Simulation summary

compound & case & theory & remark & result \\
\hline
dehydrated a-SiO$_2$ (strained, exposed Si sites, 1.4 free OH nm⁻²) & C atom (bonded to H and 2 C; C-C 1.37 to 1.44 Å) of intact adsorbed MgCp2, θ = 0.69 nm⁻² & r2SCAN+rVV10 & one small patch, and a learned potential made the glass; the surface is metastable, as it has a lower form; partly dissociated, with a bond stretched by over 18%; at best metastable, as a reacted form is lower & bond length C-H 1.08 Å; height above the adsorbate-free surface's top heavy atom 2.5 Å \\
hydroxylated m-HfO$_2$ (-111) bearing 2.3 on-top OH/nm² and 2.3 bridge-bonded OH/nm² & recoil ejection of O from the surface, oxygen at a depth of 1.75 Å from the slab's highest atom, attached through 3 O–Hf bonds, recoiling perpendicularly outward, 0 K, 1.31 nm² cell & r2SCAN+rVV10 on r2SCAN geometries & not checked against measurements & frozen-atom removal energy (to take neutral O far away with every atom frozen) 9.76 eV \\